Simulation summary

HSE06 on r2SCAN geometries run on amorphous InGaZnO4, O atom (bonded to 1 In, 1 Ga and 2 Zn; 3.68 Å from the defect) at interstitial H (charge +1; as a hydroxyl; nearest metals Zn at 2.5 Å, Zn at 2.5 Å, In at 2.6 Å, In at 2.8 Å and In at 3.1 Å) (remark: such values missed their lab check; a learned potential made the glass; includes a lasting rearrangement of the glass) finished: quadrupole coupling C_Q of ¹⁷O = 3.45 MHz
vdW-DF2 run on hexafluorobutadiene adsorbed on bare NiSi(010), in the setting Pnma, whose b is the shortest axis, coverage 0.89 per nm², reacted: split into C4F5 (on Ni and Si) and F (on Si), 1 C-F bond opened (remark: not checked against measurements; the thin slab distorts; the surface is metastable, as it has a lower form; other products may be lower) finished: reactive adsorption energy from the gas (negative if exothermic) = -3.64 eV
DFT (r2SCAN) run on zirconium diboride (ZrB2) (P6/mmm), Co diffusion via vacancies, at a Zr lattice site with a paired Zr vacancy, rich limits bounded by the pure elements or by spontaneously forming vacancies, no competing compounds included (remark: this method missed its lab check; may not be converged with the cell's size; an upper bound; a lower path may be missing; diffusion in real samples may be far faster) finished: activation energy of diffusion with equilibrium vacancies (Zr-rich) = 9.55 eV, activation energy of diffusion with equilibrium vacancies (B-rich) = 6.36 eV
rev-vdW-DF2 run on O on Se's site in free-standing monolayer MoSSe (Janus 2H) finished: most stable charge with Fermi level in mid gap = 0.00 e
hybrid DFT (HSE06) run on single N-for-O substitution in an amorphous oxide with cation composition In:Ga:Zn = 4:2:3, oxygen position formerly bound to gallium (1.80 Å), zinc (1.89 Å) and indium (2.14 Å) (remark: a learned potential made the glass; not checked against measurements, and a related check on crystals missed; the RPA puts such levels lower in energy; one site in one model) finished: transition level below conduction band (+1/-1) = 0.90 eV
r2SCAN+rVV10 run on hydroxylated monoclinic HfO2(-111) surface with terminal and bridging OH densities of 2.3 and 2.3 nm⁻², respectively, reaction O-H* + O-Hf(C5H5)(NMe2)2* → (O)2Hf(C5H5)(NMe2)* + HNMe2 (later ligand exchange; following O-H* + HfCp(NMe2)3 → O-Hf(C5H5)(NMe2)2* + HNMe2; the grafted Hf is bonded to two O of the surface), 1.31 nm² slab cell (remark: this method missed its lab check on barriers; a higher saddle may lie on the way) finished: activation barrier = 0.90 eV, reverse barrier (from the adsorbed products) = 0.55 eV, overall barrier (largest rise from any state to a later one, desorption included) = 0.96 eV
scalar-relativistic r2SCAN run on isolated Ti⁰–Sn⁰ atom pair, lowest-lying electronic state obtained finished: highest occupied orbital energy (2 Å apart) = -3.99 eV, highest occupied orbital energy (2.2 Å apart) = -3.76 eV, highest occupied orbital energy (2.4 Å apart) = -4.06 eV
DFT (r2SCAN) run on In-Ga-Zn oxide (amorphous, 2:1:2 metal atomic ratio), In atom (bonded to 6 O; 3.77 Å from the defect) at an O vacancy holding one H (charge +1; as H on metal; the missing O was bonded to 2 In, 1 Ga and 1 Zn; nearest metals Zn at 1.9 Å, In at 2.2 Å, Ga at 2.4 Å, In at 2.6 Å and Zn at 3.1 Å) (remark: such values missed their lab check, which had only other elements; a learned potential made the glass; the sign means little, as η is near 1) finished: quadrupole coupling C_Q of ¹¹⁵In = -295 MHz, field-gradient asymmetry η = 0.92
r2SCAN-D4//ωB97X-D3(BJ) run on F⁻ formation via the gas-phase ion-pair process BaF + e → F⁻ + Ba⁺ + e (remark: not checked against measurements) finished: thermochemical threshold energy at 0 K = 7.99 eV
transition-state theory on ωB97M-V//r2SCAN+rVV10 with a CCSD(T) cluster correction run on mono-H-terminated Si(100)-(2×1) (one H bonded to each dimer atom), etch step (*Si)2(*SiH)SiH + NH3(g) → (*Si)2SiH(NH2) + *SiH2 (NH3 breaking the Si-Si dimer bond), lateral cell area of 1.18 nm² (remark: r2SCAN+rVV10 missed its lab check on barriers) finished: log10 of the rate of crossing the barrier in s⁻¹ (from the gas at 1 Torr, per free site, 25 °C) = -13.3, log10 of the rate of crossing the barrier in s⁻¹ (from the gas at 1 Torr, per free site, 250 °C) = -6.3, log10 of the rate of crossing the barrier in s⁻¹ (from the gas at 1 Torr, per free site, 600 °C) = -2.5, log10 of the rate constant of crossing the barrier in s⁻¹ (from the adsorbed state, 25 °C) = -7.2, log10 of the rate constant of crossing the barrier in s⁻¹ (from the adsorbed state, 250 °C) = 1.0
ωB97M-V//ωB97X-D3(BJ) run on gas-phase DEA channel COBr2 + e⁻ → COBr⁻ (as loosely bound fragments) + Br (remark: not checked against measurements) finished: thermochemical threshold energy at 0 K = -1.23 eV
ωB97M-V/SMD//B3LYP-D4 run on the aqueous cleavage of the Si-O bond of SiF3-OSi(OH)F2 (a cluster model of SiO2) by F⁻, 3 further explicit waters, etchant at 1 mol/L, associative path (remark: this method missed its lab check) finished: electronic energy of the product complex relative to the separated reactants = -127.5 kJ/mol